Simulation summary

We ran optB88-vdW//rev-vdW-DF2 on the conversion of adsorbed MoCl5 and adsorbed zinc into adsorbed MoCl4 and adsorbed ZnCl on Mo(110) (remark: this method puts whole depositions too far uphill) and found that its reaction energy (each species adsorbed separately) is -0.82 eV.
When the reaction O-H* + MoF6 → O-MoF5* + HF on β-phase Si3N4(0001) covered by 6.0 OH and 6.0 NH per nm² (1.50 nm² cell) is calculated with HSE06-D3(BJ)//r²SCAN+rVV10 (remark: not checked against measurements; the slab has a lower form), the reaction energy (from the separated reactants to the adsorbed products) is -0.41 eV, the reaction energy (from the separated reactants to the separated products) is -0.34 eV and the desorption energy of the gaseous product is 0.07 eV.
When the reaction MoOBr* → MoO* + Br* on Si-terminated Mo3Si(110) is calculated with optB88-vdW//rev-vdW-DF2 (remark: this method puts whole depositions too far uphill), the reaction energy (each species adsorbed separately) is 0.56 eV.
We ran rev-vdW-DF2//r²SCAN+rVV10 on the reaction O-H* + Hf(NMe2)4 → O-Hf(NMe2)3* + HNMe2 (first ligand exchange) on TiN(111), with a full layer of O in the places of the next N, and H on one O in three (0.93 nm² cell) (remark: not checked against measurements; other bonds change too) and found that its reaction energy (from the separated reactants to the separated products) is -2.91 eV and its reaction energy (from the separated reactants to the adsorbed products, before desorption) is -2.70 eV.
When the reaction CH3C(C)C(CH2)CH3* + O* → CH3C(CH2)C(C)CH2* + OH* on Ru(10-15) is calculated with rev-vdW-DF2 (remark: not checked against measurements), the reaction energy (each species adsorbed separately) is -0.05 eV.
We ran RPBE//r²SCAN+rVV10 on the etch step *WF3 + *F → WF4(g) (the W is an adatom, and takes F from the terrace) on W(110) bearing 0.9 terrace F per nm² (1.13 nm² cell) (remark: not checked against measurements) and found that its reaction energy (to the adsorbed products, before desorption) is 0.28 eV.
When SiH2OC(CH3)(CHC(CH3)(O))* → SiHOC(CH3)(CHC(CH3)(O))* + H* on Co/Si-terminated CoSi2(110) is calculated with RPBE//rev-vdW-DF2 (remark: not checked against measurements), the reaction energy (each species adsorbed separately) is 0.16 eV.
When the reaction NH3* + I* → NH2* + HI* on Al/Ni-terminated NiAl(110) is calculated with rev-vdW-DF2 (remark: not checked against measurements), the reaction energy (each species adsorbed separately) is 1.67 eV.
We ran rev-vdW-DF2 on the reaction SiH2Br2* → SiHBr2* + H* on Si-terminated C54-TiSi2(111) (remark: not checked against measurements) and found that its reaction energy (each species adsorbed separately) is -0.56 eV.
When the etch step HBr(g) → Br (on 1 Ga) + H (on 1 O) (HBr splitting its H-Br bond, starting over Zn and O) on amorphous InGaZnO4 surface with 6.9 OH nm⁻² (1.16 nm² cell) is calculated with HSE06-D3(BJ)//r²SCAN+rVV10 (remark: not checked against measurements; one patch of a glass that a learned potential made; the surface is metastable, as it has a lower form), the reaction energy (from the separated reactants to the product) is -1.26 eV.
We ran r²SCAN+rVV10 on the reaction H* + H* → H2(g) (recombinative desorption) at neighbouring atoms of two dimers in one row (Ge-H and Ge-H) on otherwise clean Ge(001)-2×1 with in-plane strain ε∥ = −1.5% (2.48 nm² cell) (remark: not checked against measurements) and found that its reaction energy (to the separated products) is 0.99 eV, its reaction energy (to the adsorbed products, before desorption) is 0.92 eV and its desorption energy of the gaseous product is 0.07 eV.
When the formation of iPr-amd* and SiCl3* from SiCl3N(C(CH3)(NCH(CH3)2))(CH(CH3)2)* on the NiSi2(111) surface terminated by Si atoms (iPr-amd: N,N'-diisopropylacetamidinate) is calculated with r²SCAN+rVV10//rev-vdW-DF2 (remark: not checked against measurements; a lower, chelated state may have been missed), the reaction energy (each species adsorbed separately) is -1.46 eV.
We ran optB88-vdW//rev-vdW-DF2 on dissociation of adsorbed CH3NC into adsorbed CH2NC and an adsorbed H atom on Ni-terminated δ-Ni2Si(100) (axes b < a < c) (remark: not checked against measurements) and found that its reaction energy (each species adsorbed separately) is 0.58 eV.
When the splitting of surface-bound COOH into surface-bound CO2 and one hydrogen adatom on the molybdenum/silicon-terminated (110) face of tetragonal MoSi2 is calculated with rev-vdW-DF2 (remark: not checked against measurements), the reaction energy (each species adsorbed separately) is -0.31 eV.
We ran rev-vdW-DF2 on the step in which adsorbed NbCl5 and adsorbed SiCl3 react to give adsorbed NbCl4 and adsorbed SiCl4 on Si-terminated NbSi2(10-12) (remark: this method puts whole depositions too far uphill) and found that its reaction energy (each species adsorbed separately) is 0.53 eV.
When the reaction SiH3* + H* → SiH2* + H2(g) (elimination from an adsorbed fragment; the group's H leaves with the other site's H) at the two atoms of one dimer (Si-SiH3 and Si-H) on H/Si(001)-(2×1), H-covered everywhere but the reaction site (2.36 nm² cell) is calculated with ωB97M-V//r²SCAN+rVV10 (remark: not checked against measurements), the reaction energy (to the separated products, at the best site found) is 1.55 eV.
When the bond-breaking step that turns adsorbed CH2N into adsorbed HCN plus hydrogen adatom on Al/Co-terminated CoAl(110) is calculated with RPBE//rev-vdW-DF2 (remark: not checked against measurements), the reaction energy (each species adsorbed separately) is -0.25 eV.
We ran rev-vdW-DF2 on the reaction Mo(NH2)(PF3)* → Mo(NH)(PF3)* + H* on Mo/N-terminated β-Mo2N(001) (remark: this method puts whole depositions too far uphill) and found that its reaction energy (each species adsorbed separately) is -0.13 eV.
We ran rev-vdW-DF2//r²SCAN+rVV10 on the etch step *NbCl + *Cl → NbCl2(g) (the Nb is an adatom, and takes Cl from the terrace) on Nb(110) bearing 0.8 terrace Cl per nm² (1.23 nm² cell) (remark: not checked against measurements; its electronic state is in doubt) and found that its reaction energy (to the adsorbed products, before desorption) is 0.06 eV.
When the bond scission of adsorbed CHCF2 that gives CCF2* and H* on iridium (111) is calculated with rev-vdW-DF2 (remark: not checked against measurements), the reaction energy (each species adsorbed separately) is -0.16 eV.
When the reaction O-H* + HfCl4 → O-HfCl3* + HCl at a full inhibitor layer of butanethiol (bound by BuSH + OH* → C4H9S* + H2O; 3.3 per nm²), less one molecule per cell, on a-HfO2 with a surface OH coverage of 6.7 per nm² (1.19 nm² cell) is calculated with r²SCAN+rVV10 (remark: not checked against measurements; one patch of a glass that a learned potential made), the reaction energy (from the separated reactants to the adsorbed products) is -1.22 eV.
When the reaction P-O + NH3 → P-NH2 + H-O of one molecule with one P-O bond in phosphosilicate glass with one P to eight Si (modelled as Si32P4O74) (at one 1.58 Å bond picked for a low product, with the attacked P bonded to 4 O, and the leaving O to 1 P and 1 Si at an angle of 147° to the bond) is calculated with rev-vdW-DF2 on r²SCAN+rVV10 geometries (remark: the same calculation in r2SCAN+rVV10 missed its lab check on reaction energies; the glass is a bond-switching model), the reaction energy (from the free gas and the empty glass, negative if favourable) is -0.40 eV.
We ran RPBE//rev-vdW-DF2 on cyclo[CCH(O)CHCHCHCH2](ads) + O(ads) → cyclo[CCH(O)CHCHCHCH](ads) + OH(ads) on Rh(211) (remark: not checked against measurements) and found that its reaction energy (each species adsorbed separately) is -0.38 eV.
We ran rev-vdW-DF2//r²SCAN+rVV10 on the reaction CH3O3S* + H* → MeSO3H at a full inhibitor layer of methanesulfonic acid (bound by MeSO3H + OH* → CH3SO3* + H2O; 3.4 per nm²) on amorphous SiO2 with 4.1 OH per nm² (1.45 nm² cell) (remark: r2SCAN+rVV10 missed its lab check on layers' densities and losses; one patch of a glass that a learned potential made; the slab has a lower form) and found that its reaction energy (to the separated products) is 1.83 eV.
We ran RPBE//rev-vdW-DF2 on loss of one Cl atom from adsorbed SiH2Cl2 to the surface, forming SiH2Cl* and Cl*, on Si-terminated WSi2(112) in the tetragonal phase (remark: not checked against measurements) and found that its reaction energy (each species adsorbed separately) is -1.24 eV.
We ran optB88-vdW//rev-vdW-DF2 on the reaction C2H5* → C2H4* + H* on Cu(111) (remark: not checked against measurements) and found that its reaction energy (each species adsorbed separately) is 0.12 eV.
When the reaction SiN(CH3)2* → N(CH3)2* + Si* on Si-terminated HfSi(210) (axes b < c < a) is calculated with r²SCAN+rVV10//rev-vdW-DF2 (remark: not checked against measurements), the reaction energy (each species adsorbed separately) is 0.32 eV.
We ran optB88-vdW//rev-vdW-DF2 on *CH3CHCH → *CH2CHCH + *H on TaSi2(10-12) (Si-terminated) (remark: not checked against measurements) and found that its reaction energy (each species adsorbed separately) is 0.12 eV.
We ran RPBE//rev-vdW-DF2 on the reaction Ti(CH3CH(CH3)O)* → Ti* + CH3CH(CH3)O* on Al-terminated γ-TiAl(110) (remark: this method puts whole depositions too far uphill) and found that its reaction energy (each species adsorbed separately) is 0.74 eV.
When the reaction O-H* + Hf(NMe2)4 → O-Hf(NMe2)3* + HNMe2 (Hf(NMe2)4 = tetrakis(dimethylamido)hafnium) at a full inhibitor layer of butanal (bound by butanal + H* → C4H9O*; 3.0 per nm²), less one molecule per cell, on hydroxylated (-111) surface of monoclinic ZrO2, with 4.5 bridging OH groups per nm² (1.33 nm² cell) is calculated with r²SCAN+rVV10 (remark: not checked against measurements; the separated products may be too high), the reaction energy (from the separated reactants to the separated products) is -2.39 eV.
When the surface reaction SiI2OC(CH3)(CHC(CH3)(O))(ads) → SiIOC(CH3)(CHC(CH3)(O))(ads) + I(ads) on MnP-type RhSi(011) with Si termination (lattice parameters b < a < c) is calculated with r²SCAN+rVV10//rev-vdW-DF2 (remark: not checked against measurements), the reaction energy (each species adsorbed separately) is -0.47 eV.
When the reaction OH* + triazole → C2H2N3* + H2O (triazole = 1,2,4-triazole) on amorphous Al2O3 with 7.2 OH per nm² (1.11 nm² cell) is calculated with optB88-vdW//r²SCAN+rVV10 (remark: not checked against measurements; one patch of a glass that a learned potential made; other bonds change too; the slab has a lower form), the reaction energy (from the separated reactants to the adsorbed products) is -0.47 eV, the reaction energy (from the separated reactants to the separated products) is 0.24 eV and the desorption energy of the gaseous product is 0.71 eV.